Simulation summary

Crystal  Space group  Case  Method  Remark  Result
Ca2N  R-3m, #166  at 3 GPa  MS2  -  DOS near EF (about ±0.2 eV) 0.322 states/eV per atom; average band velocity magnitude at EF 4.295 10⁵ m/s
Mn3MgS4  P-3m1, #164  at 1.5 GPa  DFT (PBE)  -  cell length a 3.583 Å; lattice parameter c 11.98 Å; volumetric mass density 3.958 g/cm³; average nearest-neighbour interatomic distance 2.547 Å; average Mg-site bond length (6 nearest neighbors) 2.583 Å
GaAlAs2  P-4m2, #115  +1.6% biaxial strain in the (001) plane, other dimensions held  DFT (PBEsol)  doubtful  static εr 14.6
Ga2AgLi  Fm-3m, #225  -  DFT (r2SCAN)  -  volume per atom 16.0 A^3/atom
Ru3Cu2NiAl6  Cmmm  -  PET-OMat-S (machine-learned potential)  -  formation enthalpy -0.58 eV/atom
HfTaTi2Si4  Pmm2  at 9 GPa  DFT (PBE)  -  volume per atom 14.8 A^3/atom
L12 Ni3Pt  -  -  WC  -  formation enthalpy -0.06 eV/atom
Si3GeSn2  Imm2  -  DFT (r2SCAN)  -  volume per atom 24.9 A^3/atom
Ga2Al2As3Bi  Pm  +0.5% uniaxial strain along [100]  DFT (PBE)  -  volume per atom 26.0 A^3/atom
beta-BiAgSe2  -  +1.6% biaxial strain in the (10-10) plane  WC  doubtful: the gap is so narrow that the bands may be crossed or inverted  calculated minimum direct band gap 0.793 eV
PtS2  P-3m1  +1.6% biaxial strain in the (0001) plane, other dimensions held  DFT (LDA)  -  lowest zone-center optical phonon frequency (negative if imaginary) 287.4 cm-1
rock-salt HfC  Fm-3m  -  DFT (LDA)  -  volume per atom 12.0 A^3/atom
GaIn3N4  P-43m, #215  -  MACE-MPA-0 (machine-learned potential)  -  volume per atom 14.9 A^3/atom
Mo2SSe3  -  nanosheet, +1.5% biaxial strain in its plane  DFT (r2SCAN)  -  average nearest-neighbour interatomic distance 2.479 Å; distance between the outermost atomic planes 3.333 Å; minimum distance from Mo to its nearest neighbors 2.415 Å; largest Mo–ligand distance in the first coordination shell 2.554 Å
Ta2Nb3V2C7  R3m, #160  -  DFT (LDA)  -  DOS near EF (about ±0.4 eV) 0.425 states/eV per atom
Sc3In2N5  R-3m  -0.75% biaxial strain in the (0001) plane  MACE-MPA-0+D3(BJ) (machine-learned potential)  -  volume per atom 11.6 A^3/atom
Hf2Zr2C3N  R3m  -  PET-MAD-S 1.6 (machine-learned potential)  -  VRH shear modulus G 160.2 GPa; Hill-averaged Young's modulus 386.4 GPa; elastic constant C11 428.0 GPa; elastic constant C12 109.9 GPa; elastic constant C13 122.8 GPa; elastic constant C33 406.3 GPa
LiVF3  R-3  +0.5% biaxial strain in the (0001) plane  DFT (PBEsol)  doubtful  direction-averaged hole mass mh (harmonic mean) 6.018 m₀
Al3Ni  R-3m, #166  -  DFT (LDA)  -  DOS near EF (about ±0.2 eV) 0.313 states/eV per atom; average band velocity magnitude at EF 6.927 10⁵ m/s
AlGaIn2O6  P-6m2, #187  -  DFT (r2SCAN)  -  volume per atom 11.2 A^3/atom
FeKF3  Pm-3m, #221  -  DFT (LDA)  -  formation enthalpy -2.59 eV/atom
Si3Ge5  P3m1, #156  -  DFT (PBEsol)  -  volume per atom 21.8 A^3/atom
CuPr2O4  I4/mmm, #139  +2.4% shear strain between [100] and [001]  DFT (PBEsol)  -  average nearest-neighbour interatomic distance 2.153 Å; minimum distance from O to its nearest neighbors 1.955 Å; largest O–ligand distance in the first coordination shell 2.318 Å
AlInSb2  Cm, #8  +1% uniaxial strain along [001]  DFT (PBE)  -  CBM effective mass 0.04 m₀
Sr2TaSnO6  P4/mmm  -  MACE-MPA-0 (machine-learned potential)  -  compression modulus 92 GPa
MgHg2STe2  Imm2, #44  +2% uniaxial strain along [100], other dimensions held  DFT (PBE)  -  calculated band gap Eg 0.00 eV
CSi2O6  C222, #21  -  DFT (PBEsol)  -  formation enthalpy -2.03 eV/atom
Ti2CSi  Pmc21, #26  -  optB88-vdW  doubtful: it includes the strain energy of another functional's geometry  formation enthalpy -0.48 eV/atom
Zn3MgS2Se2  P3m1, #156  -2.25% uniaxial strain along [0001], other dimensions held  WC  -  calculated minimum direct band gap 1.409 eV
Sr2AlNbO6  P4/mmm  +1.5% uniaxial strain along [100]  PET-OMAD-S (machine-learned potential)  -  volume per atom 12.0 A^3/atom
AgLi3H8N4  I-4  -1.5% biaxial strain in the (001) plane  revPBE  doubtful  direction-averaged hole mass mh (harmonic mean) 2.574 m₀
TiAl2BaO6  R32, #155  -  SevenNet-l3i5+D3(BJ) (machine-learned potential)  -  formation enthalpy -2.75 eV/atom